Calculated properties

Calculations on ZnCd3P8 (C222) with DFT-PBEsol yield an enthalpy of mixing ΔH_mix from the I4122 end members CdP2 and ZnP2 of 3.528 meV/atom.